{"formula": "double perovskite MgO₆Sr₂U", "xc": "Boltzmann equation in r²SCAN", "coherence fraction κ_C/(κ_P + κ_C) at 300 K from r2SCAN BTE calculations [%]": 12.71, "ratio of largest to smallest principal lattice thermal conductivity at 300 K from the phonon Boltzmann equation at the r²SCAN level": 1.14, "smallest principal value of the lattice thermal conductivity tensor at 300 K from the Boltzmann transport equation with r²SCAN [W/(m·K)]": 3.20, "average frequency-normalised phonon linewidth at 300 K (Boltzmann transport, r2SCAN) [%]": 3.06, "r²SCAN-calculated mean κ_ph at 300 K [W/(m·K)]": 3.4}
{"formula": "Fe8Co", "sg": "I4/mmm", "case": "(110) surface", "xc": "DFT (r2SCAN)", "specific surface energy [J/m^2]": 2.6}
{"formula": "MnO₆Si₂Zn", "sg": "C2/c", "xc": "r²SCAN, with HSE06's ε∞", "ω_max(Γ) with LO–TO splitting [1/cm]": 1120, "birefringence in the static limit": 0.422}
{"formula": "BeCdS₂", "sg": "I4̄2d", "xc": "DFT (r2SCAN)", "r2SCAN phonon thermal conductivity in the a direction at 300 K from Boltzmann transport theory [W/(m·K)]": 9.76, "lattice thermal conductivity along the b axis at 300 K (BTE, r2SCAN) [W/(m·K)]": 9.76, "c-axis κ_lat at 300 K from first-principles Boltzmann transport (r²SCAN) [W/(m·K)]": 7.29, "mean free path above which phonons carry half of the heat at 300 K (Boltzmann transport, r²SCAN) [nm]": 208.4, "isotropic average of the lattice thermal conductivity tensor at 300 K without isotopic disorder (phonon Boltzmann equation, r2SCAN meta-GGA) [W/(m·K)]": 9.20, "four-phonon (4ph) share of scattering among the phonons responsible for heat transport at 300 K from the Peierls–Boltzmann equation in r2SCAN [%]": 9.3}
{"formula": "RbSe₂Tb", "sg": "R3̄m", "xc": "DFT (r2SCAN)", "bulk modulus [GPa]": 40}
{"formula": "Ni₄O₉V₂(101̄3) surface", "sg": "P3̄c1", "xc": "r²SCAN+U", "remark": "may be polar", "specific surface energy [J/m^2]": 1.2}
{"formula": "chalcopyrite As₂CdGe", "xc": "hybrid DFT (HSE06)", "cell volume per atom [Å^3/atom]": 25}
{"formula": "Zr5Sb3S", "sg": "P63/mcm", "xc": "DFT (r2SCAN)", "cell volume per atom [Å^3/atom]": 21}
{"formula": "Sr2CdP2", "sg": "Cmc21", "xc": "r²SCAN+rVV10, quasi-harmonic to first order", "α_V/3 at 300 K (r2SCAN) [10⁻⁶/K]": 13.3, "average linear thermal expansion coefficient from 300 to 1000 K calculated with r2SCAN [10⁻⁶/K]": 13.8, "r2SCAN-calculated mean Grüneisen constant at 300 K": 1.31, "constant-volume thermal pressure coefficient at 300 K from the r2SCAN functional [MPa/K]": 1.91}
{"formula": "Cs₂Pt₃Se₄", "sg": "Fmmm", "xc": "r²SCAN+rVV10", "density ρ [g/cc]": 7.56, "energy above the convex hull of competing phases [meV per atom]": -9, "crystal binding energy relative to isolated atoms [eV per atom]": 4.23}
{"formula": "PdSb2", "sg": "Pa-3", "expt.": "superconducting temperature 1.25 K", "xc": "anisotropic Eliashberg theory in r²SCAN", "T_c (anisotropic Eliashberg, r2SCAN) [K]": 0.0}
{"formula": "Dy3CS2", "sg": "Immm", "xc": "isotropic Eliashberg theory in r²SCAN", "isotropic Eliashberg T_c (r2SCAN, SOC-corrected where applicable) [K]": 0.3}
{"formula": "TiRhAs", "sg": "Pnma", "xc": "DFT (r2SCAN)", "density ρ [g/cc]": 8.36, "energy above the convex hull of competing phases [meV per atom]": 53, "crystal binding energy relative to isolated atoms [eV per atom]": 5.29, "DOS(E_F) [per eV per atom]": 0.14}
{"formula": "Cu4MnSe4", "sg": "P-43m", "xc": "DFT (r2SCAN)", "computed bandgap [eV]": 0.0}
{"formula": "ZrSnO4", "sg": "Cmmm", "xc": "hybrid DFT (HSE06)", "computed smallest direct gap [eV]": 3.96, "computed SOC-corrected band gap [eV]": 3.96, "density ρ [g/cc]": 6.10, "energy above the convex hull of competing phases [meV per atom]": 35}
{"formula": "Ge₂NdNiRu", "sg": "P4/nmm", "xc": "linear response in r²SCAN", "total EPC strength": 0.47}
{"formula": "Ba3(BO3)P", "sg": "P63/mmc", "case": "(0001) surface", "xc": "DFT (r2SCAN)", "remark": "may be polar", "specific surface energy [J/m^2]": 0.7}
{"formula": "GaO₄V", "sg": "I4̄", "xc": "HSE06 with independent particles", "V_d (HSE06 bands)": 26.5, "HSE06 high-frequency dielectric constant in the independent-particle approximation": 2.70}
{"formula": "Al₂Te₆Zn₃", "sg": "C2", "xc": "r²SCAN+rVV10", "formation energy from the elements [eV per atom]": -0.5}
{"formula": "CrNi₂Se₄", "sg": "Imma", "xc": "DFT (r2SCAN)", "cell volume per atom [Å^3/atom]": 19}
{"formula": "MnMoO₆Te", "sg": "P2₁2₁2", "xc": "r²SCAN+U+rVV10", "lowest optical phonon frequency [1/cm]": 53}
{"formula": "Ge₂NiY₃", "sg": "Pnma", "xc": "r²SCAN+rVV10", "remark": "the magnetic order is undecided", "net magnetic moment μ [μB per atom]": 0.1}
{"formula": "MnZrO3", "sg": "R-3", "case": "temperature: 300", "xc": "r²SCAN+U", "relative weight of four-phonon processes in the scattering of heat-conducting phonons at 300 K (r2SCAN+U Boltzmann transport) [%]": 8.0, "thermal-conductivity-weighted median phonon mean free path Λ_50 at 300 K (Boltzmann transport, r2SCAN with Hubbard U) [nm]": 54.0}
{"formula": "Ag₂O₆TeZr", "sg": "R3̄", "xc": "PBE0", "formation energy from the elements [eV per atom]": -1.5}
{"formula": "AsInO₃", "sg": "Pnma", "xc": "PBE0", "net magnetic moment μ [μB per atom]": 0.0}
{"formula": "ScAl3N4", "sg": "Pmn21", "xc": "r²SCAN with independent particles and HSE06's gap, at 589 nm", "birefringence at 589 nm (if below the direct band gap)": 0.018, "refractive index n at 589 nm (below the direct band gap)": 2.17}
{"formula": "Hf4NbN4", "sg": "I4/m", "xc": "DFT (r2SCAN)", "formation energy from the elements [eV per atom]": -1.7}
{"formula": "Cr3Mn8Si8", "sg": "Pnma", "xc": "DFT (r2SCAN)", "rigidity modulus [GPa]": 105, "modulus of elasticity in tension [GPa]": 250}
{"formula": "BaO₆Ta₂", "sg": "Pbam", "xc": "r²SCANh", "formation energy from the elements [eV per atom]": -3.3}
{"formula": "Ag2HgGeSe2S2", "sg": "C2", "xc": "Boltzmann equation in r²SCAN", "average frequency-normalised phonon linewidth at 300 K (Boltzmann transport, r2SCAN) [%]": 15.23}
{"formula": "As₂Co(001) surface", "sg": "P2₁/c", "case": "treated as non-magnetic", "xc": "DFT (r2SCAN)", "specific surface energy [J/m^2]": 1.2}
{"formula": "chalcopyrite AlCuTe₂", "xc": "r²SCAN+rVV10", "net magnetic moment μ [μB per atom]": 0.0}